Computed values

## Mg3GaN (Pm-3m)
r2SCAN results
average DOS within approximately ±0.2 eV of the Fermi level: 0.284 states/eV per atom
direction-averaged Drude plasma frequency: 5.013 eV
product of resistivity and electron mean free path, averaged over directions: 15.09 10⁻¹⁶ Ω m²